DFT results

Hf3Zr3Os2 [P4/mmm] by r2SCAN meta-GGA => misfit strain for the best symmetry-preserving match to diamond(001) 9.8 %, area of the smallest commensurate cell on diamond(001) with at most 2% strain 51 Å², epitaxial strain on diamond (001) (best simple symmetry-preserving lattice match) 9.8 %, epitaxial strain on diamond(001) (best simple lattice match) 9.8 %
P63mc ZnO(11-20) on Cm AlGa3N4(010) [wurtzite (11-20)] by r²SCAN+rVV10 => work of separation W_sep 3.75 J/m², minimum interfacial distance 1.82 Å, interfacial dipole shift -0.189 eV